Calculated properties

Task: estimate the r2SCAN+rVV10 result for Na(110) on top of Zr-terminated orthorhombic perovskite-type CaZrO3(010).
Answer: interlayer distance at the interface 1.95 Å